* isolated neutral Ti–Tc atom pair, lowest electronic state found, head-on collision, by centre-of-mass energy: scalar-relativistic CCSD(T) (remark: not checked against measurements) closest-approach distance at 30 eV 1.207 Å, closest-approach distance at 100 eV 0.997 Å, closest-approach distance at 1000 eV 0.584 Å, closest-approach distance at 3000 eV 0.4019 Å
* gas-phase dissociative electron attachment e⁻ + PO(OMe) → PO + OCH3⁻: r²SCAN-D4//ωB97X-D3(BJ) (remark: not checked against measurements) thermochemical onset at 0 K 2.73 eV